compound	space group	theory	result
trigonal UP2O6F2	P-3m1, trigonal	r²SCAN+rVV10	average electron effective mass 8.80 m₀
monoclinic Zr2GaSb	P2_1/m, monoclinic	r2SCAN	optical dielectric constant (real part, 633 nm) 2.0; imaginary relative permittivity (2nk) at 633 nm 19
Sr4Pt3Ge	Pmm2	r2SCAN	mean Bader charge on strontium atoms 1.35 e; mean Bader charge on platinum atoms -1.51 e; mean Bader charge on germanium atoms -0.86 e
tetragonal SrMg2ZnSi	I4mm, tetragonal	r2SCAN	theoretical band gap 0.0 eV
FrIrO3	P63/mmc	r2SCAN	interband imaginary permittivity ε″ at 3 eV 1.7; interband imaginary permittivity ε″ at 5 eV 1.3
monoclinic RaCoTeO6	C2, monoclinic	r²SCAN+U	average electron effective mass 15.00 m₀
cubic AgPd4Se8	F-43m, cubic	r2SCAN	mean Bader charge on silver atoms 0.32 e; mean Bader charge on palladium atoms 0.33 e; mean Bader charge on selenium atoms -0.20 e
CsHgNpS3	Cmcm	r²SCAN+rVV10	magnetisation μ_0M 0.27 T